InGaNSb in Pmn21, (100) surface, 7.6 Å film; r²SCAN; surface energy 0.33 J/m²
Mg$_{7}$Sn(100) in I4/mmm, #139, 6.7 Å film; optB88-vdW (remark: doubtful: it includes the strain energy of another functional's geometry); surface energy 0.80 J/m²
Pd$_{8}$Zn$_{2}$Sb(110) in C2/m, #12, 3.9 Å film; r²SCAN; surface energy 1.59 J/m²
Ag4Cu in Cmcm, (001) surface, 8.0 Å film; GGA-PBEsol; surface energy 1.17 J/m²
Ir4Rh in R-3m, (10-11) surface, 9.3 Å film; r²SCAN; surface energy 3.02 J/m²
CoCuAl(100) in P2$_{1}$/m, #11, 3.8 Å film; r2SCAN+rVV10 (remark: doubtful: it includes the strain energy of another functional's geometry); surface energy 2.09 J/m²
HfPdAgIn(110) in F$\bar{4}$3m, #216, 7.0 Å film; r²SCAN; surface energy 1.39 J/m²
La$_{2}$BiTe(001) in I4$_{1}$/amd, #141, 9.7 Å film; HSE (remark: doubtful: it includes the strain energy of another functional's geometry); surface energy 0.44 J/m²
Pd$_{8}$Au(100) in I4/mmm, #139, 12.4 Å film; r²SCAN; surface energy 1.77 J/m²
RbGeVCl$_{6}$(11$\bar{2}$0) in P312, #149, 13.0 Å film; GGA-PBEsol; surface energy 0.16 J/m²
Ti$_{4}$SbN$_{2}$S(11$\bar{2}$0) in P$\bar{6}$m2, #187, 7.9 Å film; r²SCAN; surface energy 1.57 J/m²
Y4PtIn3 in P4/mmm, (110) surface, 10.0 Å film; HSE (remark: doubtful: it includes the strain energy of another functional's geometry); surface energy 0.92 J/m²